DFT results

| crystal | space group | functional | result |
|---|---|---|---|
| calcium lanthanum copper silicide (CaLaCu4Si2) | P-6m2 | r²SCAN | shear modulus 41.1 GPa; tensile modulus 105 GPa; Poisson's coefficient ν 0.28; ρ_calc 5.57 g/cm^3; bulk modulus −V(∂P/∂V) 74.5 GPa; universal anisotropy index A^U 1.4 |
| Ni-Rh-Cu compound Ni4Rh2Cu3 | C2/m | r²SCAN | mean net atomic charge of Ni from Bader analysis 0.07 e; mean net atomic charge of Rh from Bader analysis -0.29 e; mean net atomic charge of Cu from Bader analysis 0.10 e |